* monoclinic KNaCu2TeSe [C2/m, No. 12]: PET-OMAD-S+D3(BJ) (machine-learned potential) compression modulus 43 GPa
* SrSn2S3 [P-3m1]: PBEsol compression modulus 59 GPa
* AgH3N3C3O3Cl [R3m]: PBEsol compression modulus 14 GPa
* hexagonal AgCuAl2O4 [P-6m2, No. 187]: PBEsol compression modulus 177 GPa
* rhombohedral Cd3Hg2STe4 [R3m, No. 160]: PBEsol compression modulus 44 GPa
* tetragonal Ba2SrNAs [P4/mmm, No. 123]: optPBE-vdW compression modulus 42 GPa
* cubic Sr2CdH6 [Fm-3m, No. 225]: LDA compression modulus 49 GPa
* trigonal ReWSe2Te2 [P3m1, No. 156]: rVV10 compression modulus 39 GPa
* tetragonal Co2AuCu [P4/mmm, No. 123]: EAM (force field) (remark: doubtful: it relaxed to a cell whose proportions differ from the given one's by over 8%) compression modulus 150 GPa
* CoPb2I6 [C2/m]: rVV10 compression modulus 14 GPa
* tetragonal HfTiGe [I4/mmm, No. 139]: SevenNet-l3i5 (machine-learned potential) compression modulus 122 GPa
* monoclinic Cd2MgHg2ZnS6 [Cm, No. 8]: PBEsol compression modulus 62 GPa
* tetragonal ordered ZnS0.8Se0.2 [I-4, No. 82]: PET-OMAD-S (machine-learned potential) compression modulus 73 GPa
* Ta2WSiC4 [P3m1]: MACE-MPA-0 (machine-learned potential) compression modulus 196 GPa
* tetragonal In6PAs5 [P-4m2, No. 115]: PET-MAD-S 1.6 (machine-learned potential) compression modulus 57 GPa
* triclinic Cd6S2Te3Se [P1, No. 1]: Stillinger-Weber (force field) compression modulus 49 GPa
* V2Pt3Pd [Pmm2]: PBEsol compression modulus 265 GPa
* rhombohedral MnHfBr6 [R-3, No. 148]: PET-OMat-S (machine-learned potential) compression modulus 18 GPa
* hexagonal MgCuGa [P-62m, No. 189]: PET-OMat-S (machine-learned potential) compression modulus 72 GPa
* orthorhombic AgCu3 [Pmmm, No. 47]: PBEsol compression modulus 149 GPa
* TiPtAl2 [P4/mmm]: EAM (force field) (remark: doubtful: it relaxed to a cell whose proportions differ from the given one's by over 8%) compression modulus 125 GPa
* hexagonal Ba2Al3Si [P-6m2, No. 187]: PBEsol compression modulus 45 GPa
* tetragonal RbAlTe2 [I4/mcm, No. 140]: SG4 compression modulus 19 GPa
* tetragonal AgIn2SbS2 [I-4m2, No. 119]: PBEsol compression modulus 55 GPa